According to LC-ωPBE-D3(BJ)/SMD//B3LYP-D4 with no outer waters, the aqueous conversion of [Hg(C3H2O4)2(H2O)]²⁻ (distorted seesaw, singlet, ligand bound by 3 carboxyl O) to [Hg(C3H2O4)2(H2O)2]²⁻ (trigonal bipyramidal, singlet, ligand bound by 3 carboxyl O) (balanced by liquid water; ligand, in any protonation state: malonate) (remark: not checked against measurements) has a change in standard Gibbs free energy at 25 °C of 17.3 kJ mol⁻¹.
According to r²SCAN-D4/SMD//B3LYP-D4 with no outer waters, the aqueous conversion of [Sn(C2H7NO)(OH)(H2O)]⁺ (distorted seesaw, singlet, ligand bound by 1 alcohol OH and 1 amine N, protonated at coordinated alcohol O) to [Sn(C2H7NO)(OH)]⁺ (trigonal pyramidal, singlet, ligand bound by 1 alcohol OH and 1 amine N, protonated at coordinated alcohol O) (balanced by liquid water; ligand, in any protonation state: ethanolamine) (remark: not checked against measurements) has a change in standard Gibbs free energy at 25 °C of 3.2 kJ mol⁻¹.
At the ωB97M-V/SMD//B3LYP-D4 with 12 explicit outer waters and a learned potential's vibrations level, the aqueous conversion of [Ge(C6H4NO2)(OH)3(H2O)] (octahedral, singlet, ligand bound by 1 carboxyl O and 1 ring N) to [Ge(C6H4NO2)(OH)3] (trigonal bipyramidal, singlet, ligand bound by 1 carboxyl O and 1 ring N) (balanced by liquid water; ligand, in any protonation state: picolinate) (remark: not checked against measurements; unsure by about 10 kJ/mol) shows a change in standard Gibbs free energy at 25 °C of 13.0 kJ mol⁻¹.
According to LC-ωPBE-D3(BJ)/SMD//B3LYP-D4 with no outer waters, the aqueous conversion of [Ce(C2H4NO2)3(H2O)3] (tricapped trigonal prismatic, doublet, ligand bound by 3 amine N and 3 carboxyl O) to [Ce(C2H4NO2)3(H2O)2] (dodecahedral, doublet, ligand bound by 3 amine N and 3 carboxyl O) (balanced by liquid water; ligand, in any protonation state: glycinate) (remark: not checked against measurements) has a change in standard Gibbs free energy at 25 °C of -9.1 kJ mol⁻¹.